DFT results

At the PBEsol level, scheelite GeO4Zr shows an electron effective mass of 0.85 m_e.
According to MACE-MPA-0 (machine-learned potential), CrB-type SiZr (biaxial ε_∥ = -2.25%, (010) plane) has an energy relative to the unstrained cell of 23.29 meV/atom and a mean in-plane stress, positive in tension of -10.01 GPa.
At the PBE level, hawleyite (CdS) shows a Poisson's ratio (Hill average) of 0.355, a longitudinal speed of sound in a polycrystal of 4.098 km/s, a transverse speed of sound in a polycrystal of 1.944 km/s and an elastic Debye temperature of 219.3 K. As measured, CdS (P63mc) has a Poisson's ratio of 0.38, a longitudinal speed of sound of 4.5 km/s (300 K) and a transverse speed of sound of 1.76 km/s. As measured, CdS (hexagonal, P63mc) has a Debye temperature of 215 K.
At the HSE06 level, GeSi7 in Pmm2 shows a calculated smallest direct gap of 1.291 eV.